Mn migration by the vacancy mechanism in TiTaN2 in I41/amd (an ordered alloy, on N's site, paired with a vacancy of N) was studied in DFT-r2SCAN, where its net atomic charge of Mn from Bader analysis, lowest-energy state equals -0.75 e, its local magnetic moment on Mn in the most stable configuration equals 0 μ_B, its ΔV<sub>rel</sub> (ground state) equals 8.3 Å3, its minimum Mn-Ti distance in the ground state equals 2.13 Å, its minimum Mn-N distance in the ground state equals 2.27 Å and its minimum Mn-Ta distance in the ground state equals 2.28 Å. Within DFT-r2SCAN, vacancy-mediated manganese diffusion in molybdenum monocarbide in P-6m2, no. 187 (on C's site, paired with a vacancy of C) is found to have a net atomic charge of Mn from Bader analysis, lowest-energy state of -0.10 e, a local magnetic moment on Mn in the most stable configuration of 0 μ_B, a ΔV<sub>rel</sub> (ground state) of 7.5 Å3, a minimum Mn-C distance in the ground state of 2.07 Å and a minimum Mn-Mo distance in the ground state of 2.20 Å. Vacancy-mediated manganese diffusion in rhodium aluminide in Pm-3m, no. 221 (on Rh's site, paired with a vacancy of Rh) was studied in DFT-r2SCAN, where its net atomic charge of Mn from Bader analysis, lowest-energy state equals -1.43 e, its local magnetic moment on Mn in the most stable configuration equals 0 μ_B, its ΔV<sub>rel</sub> (ground state) equals -6.8 Å3, its minimum Mn-Al distance in the ground state equals 2.51 Å and its minimum Mn-Rh distance in the ground state equals 2.99 Å. Vacancy-mediated manganese diffusion in molybdenum disilicide in I4/mmm, no. 139 (on Mo's site, paired with a vacancy of Mo) was studied in DFT-r2SCAN, where its q<sub>Bader</sub>(Mn) at the transition state equals 0.16 e, its magnetic moment of Mn at the transition state equals 1.31 μ_B, its V<sub>rel</sub> (saddle point) equals 3.1 Å3, its d<sub>min</sub>(Mn-Si) at the TS equals 2.46 Å and its d<sub>min</sub>(Mn-Mo) at the TS equals 3.13 Å. Vacancy-mediated manganese diffusion in rhenium in P6<sub>3</sub>/mmc, no. 194 (on Re's site, paired with a vacancy of Re) was studied in DFT-r2SCAN, where its net atomic charge of Mn from Bader analysis, lowest-energy state equals 0.54 e, its local magnetic moment on Mn in the most stable configuration equals 2.92 μ_B, its ΔV<sub>rel</sub> (ground state) equals -6.4 Å3 and its minimum Mn-Re distance in the ground state equals 2.69 Å.